tetragonal BaCaNb2O6 (space group P4/mmm, tetragonal) by PW91 (remark: doubtful) → density of states within about 0.2 eV of the Fermi level 0.251 states/eV per atom